DFT results

1. hydroxylated α-cristobalite SiO2(101) (single silanols, 4.9 OH/nm²), band of the antisymmetric Hf-O stretch of O bonded to C and Hf (one mode per cell) at the reacting site after the step O-H* + Hf(OEt)4 → O-Hf(OEt)3* + EtOH, 1.6 nm² supercell: rev-vdW-DF2 (remark: such values missed their lab check in r2SCAN+rVV10; the product may have lower forms) harmonic frequency 494 1/cm